DFT results

| Formula | Symmetry | System | Functional | Result |
|---|---|---|---|---|
| RuCuAl2 | P4/mmm | - | SevenNet-0 (machine-learned potential) | lowest ω_opt(Γ) (< 0 if imaginary) 103.0 1/cm |
| orthorhombic CsLuTi2O6 | Amm2 | - | DFT (PBE) | lowest ω_opt(Γ) (< 0 if imaginary) 17.05 1/cm |
| cubic ordered Mg0.75Cd0.25O | Pm-3m | under biaxial strain of +2% in the (001) plane, other dimensions fixed | DFT (PBEsol) | lowest ω_opt(Γ) (< 0 if imaginary) 132.3 1/cm; average electronic part of the relative permittivity 4.049; n_avg (long-wavelength limit, mean over directions) 2.012; optical anisotropy Δn (n_e − n_o) -0.009 |
| tetragonal KMgBi | P4/nmm | +1.5% shear deformation between [100] and [001] | PET-OMAD-S (machine-learned potential) | lowest ω_opt(Γ) (< 0 if imaginary) 51.40 1/cm |
| indium(II) sulfide | - | free-standing 2D crystal, -1.5% in-plane uniaxial strain perpendicular to the shortest lattice vector | DFT (PBE) | lowest ω_opt(Γ) (< 0 if imaginary) 43.37 1/cm |
| ordered W0.5Mo0.5S2 | - | free-standing 2D crystal, constrained to the WMoSe4 lattice | PET-OMat-S+D3(BJ) (machine-learned potential) | lowest ω_opt(Γ) (< 0 if imaginary) 137.3 1/cm |
| 1T-platinum(IV) selenide | - | - | DFT-LDA | lowest ω_opt(Γ) (< 0 if imaginary) 163.4 1/cm |
| hexagonal Y2InGaS6 | P-6m2 | - | DFT-LDA | lowest ω_opt(Γ) (< 0 if imaginary) -158.3 1/cm |
| TaWRh3Cu | R3m | - | MACE-MPA-0 (machine-learned potential) | lowest ω_opt(Γ) (< 0 if imaginary) -91.23 1/cm |
| rhombohedral ordered AlP0.875Sb0.125 | R3m | - | MACE-MPA-0 (machine-learned potential) | lowest ω_opt(Γ) (< 0 if imaginary) 41.15 1/cm |
| rhombohedral Bi2TiAlO6 | R3 | - | PET-OMat-S (machine-learned potential) | lowest ω_opt(Γ) (< 0 if imaginary) 66.40 1/cm |
| trigonal MoSiC2 | P3m1 | under biaxial strain of +3% in the (10-10) plane, other dimensions fixed | DFT (PBEsol) | lowest ω_opt(Γ) (< 0 if imaginary) 158.8 1/cm |
| 1T-hafnium disulphide | P-3m1 | (0001) biaxial strain, ε = -3% | PET-MAD-S 1.6+D3(BJ) (machine-learned potential) | lowest ω_opt(Γ) (< 0 if imaginary) 170.6 1/cm |
| tetragonal La2Cu2Ag | P4/mbm | - | PBE+D3 | lowest ω_opt(Γ) (< 0 if imaginary) 35.63 1/cm |
| hexagonal ordered PdSe0.5Te0.5 | P-6m2 | (0001) biaxial strain, ε = -1% | DFT (PBE) | lowest ω_opt(Γ) (< 0 if imaginary) 81.63 1/cm |
| tetragonal YSc2InN4 | I4/mmm | under uniaxial strain of +2.25% in the [100] direction | optB88-vdW | lowest ω_opt(Γ) (< 0 if imaginary) -58.03 1/cm |